Calculated properties

Formula & System & Theory & Remark & Result \\
\hline
A-type La2O3 & Ag interstitial & DD-RSH-CAM & a lower state may be missing; a charge may not be stable; this method missed its lab check on levels & PL band width W(300 K) for electron capture by the +2 state 0.69 eV \\
gas-phase dissociative ionization e⁻ + Ta(NtBu)(NMe2)2 → Ta(NtBu)(NMe2) + NMe2⁺ + 2 e⁻ & - & r2SCAN-D4//ωB97X-D3(BJ) & not checked against measurements; a ground state's spin is unsure; the ion is taken intact, though it has a lower isomer & thermodynamic threshold energy at 0 K 12.54 eV \\
OH-terminated amorphous SiO2 (4.1 OH nm⁻²) & reaction [C2H3O2]* + Hf(NO3)4 → NO3* + [C2H3O2]Hf(NO3)3 at a full inhibitor layer of acetic acid (bound by AcOH + OH* → C2H3O2* + H2O; 3.4 per nm²), less one molecule per cell,, 1.45 nm² surface unit cell, gas-phase pressure of 10 Pa & transition-state theory on optB88-vdW//r2SCAN+rVV10 & not checked against measurements; one patch of a glass that a learned potential made; the slab has a lower form; with estimated vibrations & log10(k/s⁻¹) from the adsorbed state at 250 °C -6.1 \\
a-InGaZnO4 (cooling rate 3 K/ps) & Zn atom (bonded to 4 O at 1.94 to 2.01 Å), defect-free quenched configuration #4 & r2SCAN with semicore states & such values missed their lab check; a learned potential made the glass & C_Q(⁶⁷Zn) 18.0 MHz \\
Zn vacancy near the a-Al2O3/a-InGaZn4O7 heterojunction & 2.4 angstroms inside the InGaZn4O7 (amorphous) from interface 1 & TASK & one site in one model; one charge is only metastable; the glass itself may hold the carrier; includes a wider rearrangement of the stack; the same calculation in HSE06 missed its lab check & Fermi level above the amorphous InGaZn4O7 VBM at which charge states 0 and -2 have equal formation energy -0.40 eV \\
second transition state in the aqueous cleavage of the P-O bond of PO(OH)2-OSi(OH)3 (a cluster model of phosphosilicate glass) by water & 3 further explicit waters, in pure water, associative path; at this point: H transfer & ωB97M-V/SMD//B3LYP-D4 & - & WBI(P–O_leaving) 0.53; central P atomic charge (IAO) 2.21 e; q_IAO(leaving O) -1.02 e \\
4-layer WSe2 with AbA BaB AbA BaB stacking & site order: bottom to top, uppercase = anion & rev-vdW-DF2 & not checked against measurements & ⟨φ⟩_2 − ⟨φ⟩_1 (layer averages of the electrostatic potential at the atoms, numbered from the lowest layer) 9.7 mV; ⟨φ⟩_3 − ⟨φ⟩_2 (layer averages of the electrostatic potential at the atoms, numbered from the lowest layer) 0.0 mV; ⟨φ⟩_4 − ⟨φ⟩_3 (layer averages of the electrostatic potential at the atoms, numbered from the lowest layer) -9.7 mV \\
decomposition of surface-bound SiH2 to surface-bound SiH and hydrogen adatom on Ir(111) & - & harmonic transition-state theory on rev-vdW-DF2 & this method missed its lab check on barriers; no saddle was found on the path & log10 of the backward rate constant in site⁻¹ s⁻¹ at 300 °C and unit coverages 5.4 \\
bare Ru(0001) & bis(ethylcyclopentadienyl)ruthenium adsorbed on a full inhibitor layer of (dimethylamino)trimethylsilane (bound by SiMe3(NMe2) → SiC5H14N* + ½ H2; 1.9 per nm²), 1.57 nm² cell & r2SCAN+rVV10 & not checked against measurements & energy change on adsorption of the intact molecule (negative if bound) -0.63 eV \\
Al at the Σ11 (332) symmetric tilt grain boundary about [1-10] in bcc Mo & areal solute density 1/0.93 nm⁻² & PBEsol & the same calculation in r2SCAN missed its lab check & segregation energy at the most stable site, relative to a substitutional site in bulk Mo (negative = favorable segregation) -0.07 eV \\
•Si≡(Ge,O,Si) dangling bond near the interface of the HfO2/SiO2/Si0.75Ge0.25(001) stack with the Si0.75Ge0.25 strained to Si & 0.6 Å into the Si0.75Ge0.25 from interface 1, the upper (001) face of Si0.75Ge0.25 against SiO2, total charge 0, reaction: Si-H + NH3 → Si-NH2 + H2 & r2SCAN + transition-state theory with a kT/h prefactor & one path at one site in one model; an end point may not be fully relaxed; not checked against measurements & log10 k_f (k_f in s⁻¹, ZPE-corrected) at 125 °C -32.6; log10 k_f (k_f in s⁻¹, ZPE-corrected) at 400 °C -13.8 \\
amorphous Al2O3 with a surface OH density of 7.2 nm⁻² & Cl atom (in Cl3Hf; bonded to Hf, and to Al of the surface) of the adsorbed product of the step O-H* + HfCl4 → O-HfCl3* + HCl, surface coverage 0.90 nm⁻² & HSE06 ΔSCF on r2SCAN+rVV10 geometries & its lab check passed, but had no case like this; one small patch, and a learned potential made the glass; the surface is metastable, as it has a lower form; the product may have lower forms & Cl 2p3/2 binding energy (referenced to the vacuum level of the adsorbate-free surface, calibrated to one measured line) 203.62 eV \\